First-principles data

[hybrid DFT (HSE06)] fluorapatite (pentacalcium fluoride triphosphate): calculated direct band gap = 7.53 eV